DFT results

At the DFT-PBEsol level, Mg at a Σ = 19 (116)[1-10] symmetric tilt GB in body-centred cubic Mo (areal solute density 1/0.61 nm⁻²) (remark: the same calculation in r2SCAN missed its lab check) shows a segregation energy from a substitutional site in bulk Mo (negative if bound) (most stable site) of -0.96 eV.